{"formula": "amorphous oxide with a metal composition of In:Ga:Zn = 5:1:6", "case": "Zn atom (with a share of the trapped electrons; neighbours O at 1.93, 2.00 and 2.07 Å; nearest metal In at 2.54 Å; 1.54 Å from the defect) at an O vacancy (charge 0; the missing O was bonded to 1 In and 3 Zn; nearest metals In at 1.5 Å, Zn at 1.5 Å, Zn at 2.4 Å, Zn at 2.9 Å and In at 3.5 Å)", "xc": "DFT (r2SCAN)", "remark": "such values missed their lab check; a learned potential made the glass; it may ionize in a larger cell", "quadrupole coupling C_Q of ⁶⁷Zn [MHz]": 19.5, "field-gradient asymmetry η": 0.31}
{"formula": "a-InGaZnO₄ at a low density of 5.24 g/cm³", "case": "Zn atom (bonded to 4 O at 1.91 to 2.02 Å) (the higher in coupling of 2 such), no defects, quench #7", "xc": "HSE06 on r2SCAN geometries", "remark": "such values missed their lab check; a learned potential made the glass", "quadrupole coupling C_Q of ⁶⁷Zn [MHz]": 15.7}